{"formula": "PbGeSSe", "sg": "Pmc21", "case": "-1.5% biaxial strain in the (010) plane", "xc": "DFT-PBEsol", "lattice constant a [angstrom]": 3.956, "lattice parameter b [angstrom]": 4.238, "unit-cell parameter c [angstrom]": 11.06, "D_calc [g/cm3]": 7.001, "mean NN distance [angstrom]": 2.520, "distance from lead to the closest atom in its first coordination shell [angstrom]": 2.822}
{"formula": "Re1 Si1 V3 Zr9", "sg": "P63/mmc, no. 194", "xc": "DFT-PBE", "lattice constant a [angstrom]": 8.653, "unit-cell parameter c [angstrom]": 8.643}